## YScAu<sub>2</sub>Ga<sub>2</sub> intermetallic, (11-20) surface slab, ≈9 Å thick, Au → Cu substitution at the outermost Au sites
DFT-r2SCAN results
density of states within about 0.2 eV of the Fermi level: 0.518 states/eV per atom

## gold indium silicide Au<sub>4</sub>InSi in #2, (100) surface plane, 4.5-Å-thick slab
DFT (LDA) results
remark: doubtful
density of states within about 0.2 eV of the Fermi level: 0.366 states/eV per atom

## Sc2CuGa3 in P3m1, (11-20) surface, 8.4 Å film
HISS results
density of states within about 0.2 eV of the Fermi level: 0.385 states/eV per atom

## Mo2ReSe6 in No. 8, nanosheet, 1 layer
WC results
density of states within about 0.2 eV of the Fermi level: 0.503 states/eV per atom

## Ni<sub>2</sub>AgCuAl<sub>6</sub> intermetallic in #156, (11-20) surface plane, 8.2-Å-thick slab
DFT-PBEsol results
density of states within about 0.2 eV of the Fermi level: 0.333 states/eV per atom

## Ru<sub>3</sub>Rh<sub>2</sub>CoAl<sub>6</sub> intermetallic in #71, (001) surface plane, 6.3-Å-thick slab
N12 results
density of states within about 0.2 eV of the Fermi level: 0.641 states/eV per atom

## Sc<sub>4</sub>RhNi<sub>2</sub> intermetallic in #166, (0001) surface plane, 7.2-Å-thick slab
DFT-r2SCAN results
density of states within about 0.2 eV of the Fermi level: 0.606 states/eV per atom

## Ti<sub>5</sub>Ir<sub>6</sub>Zn intermetallic in #71, (001) surface plane, 18.5-Å-thick slab
DFT-r2SCAN results
density of states within about 0.2 eV of the Fermi level: 0.727 states/eV per atom